compound  space group  case  method  result
NbMo  Cmmm, orthorhombic  biaxial ε∥ = -1%, (001) plane  MACE-MPA-0 (machine-learned potential)  E(ε) − E(0) 3.516 meV/atom; average in-plane stress (tensile positive) -3.424 GPa
GeSb2SeTe3  -  nanosheet, uniaxial ε = -0.5% along the shortest lattice translation  DFT-PBEsol  E(ε) − E(0) 0.226 meV/atom; 2D uniaxial stress σ (positive in tension) -0.501 N/m